Compound; Space group; Functional; Shear modulus of elasticity [GPa]; Young's modulus E [GPa]
Ag2CrFeSe4; R3m, rhombohedral; DFT (r2SCAN); 21; 57
Au2Ir4NaSc5; P4/mmm, tetragonal; DFT (r2SCAN); 55; 141
PdSiTe; P2_13, cubic; DFT (r2SCAN); 53; 136
Ba7Ir2O13; C2, monoclinic; DFT (r2SCAN); 36; 93